When BiO4Y in P21/c is calculated with r2SCAN shifted to the HSE06 gap, the calculated onset above band gap is 0.20 eV, the onset of direct absorption at 10 per μm is 2.96 eV, the direct absorption at 589 nm is 0.00 per μm and the efficiency of an ideal solar cell 0.5 μm thick by direct absorption is 12.5 %.
We ran r2SCAN+rVV10 shifted to the HSE06 gap on BrI2NbO in C2 and found that its calculated onset above band gap is 0.13 eV, its onset of direct absorption at 10 per μm is 2.32 eV, its direct absorption at 589 nm is 2.2 per μm and its efficiency of an ideal solar cell 0.5 μm thick by direct absorption is 22.4 %.
We ran r2SCAN+rVV10 shifted to the HSE06 gap on AgBaPuS3 in Cmcm and found that its calculated onset above band gap is 0.26 eV, its onset of direct absorption at 10 per μm is 2.21 eV, its direct absorption at 589 nm is 3.6 per μm and its efficiency of an ideal solar cell 0.5 μm thick by direct absorption is 20.9 %.
We ran r2SCAN+rVV10 shifted to the HSE06 gap on F6HPt in C2/m and found that its calculated onset above band gap is 0.01 eV, its onset of direct absorption at 10 per μm is 2.21 eV, its direct absorption at 589 nm is 1.2 per μm and its efficiency of an ideal solar cell 0.5 μm thick by direct absorption is 15.6 %.